DFT results

Cu at a Σ = 5 (001) twist boundary in bcc Mo, one solute atom per 0.99 nm² | RPBE (remark: the same calculation in r2SCAN missed its lab check) | minimum segregation energy over all sites, relative to a substitutional site in bulk Mo (negative if bound): -0.74 eV